First-principles data

| Compound | Space group | Method | Result |
|---|---|---|---|
| Mg2Al2S5 | P-3m1 | r2SCAN+rVV10 | hydrogenic donor binding energy 138.3 meV; hydrogenic donor radius 6.1 Å; effective static dielectric constant seen by a point charge 8.5 |
| Ca2Au3 | Immm | r2SCAN | V/N 23 Å^3/atom |